At the HSE06 hybrid DFT level, HgGeTe (P3m1) shows a density of states within about 0.4 eV of the Fermi level of 0.140 states/eV per atom.

According to GGA-PBEsol, Sn$_2$InTe$_3$ (C2/m) has a density of states within about 0.4 eV of the Fermi level of 0.374 states/eV per atom.